Calculated properties

At the B3LYP-D4/C-PCM with no outer waters level, aqueous [Te(H3SiO4)(OH)3] (seesaw, singlet, ligand bound by 1 O, protonated at O ×3; ligand, in any protonation state: silicate) shows a bond length from Te to the ligand's O of 2.105 Å, a shortest bond length from Te to hydroxide of 1.961 Å and a longest bond length from Te to hydroxide of 2.036 Å.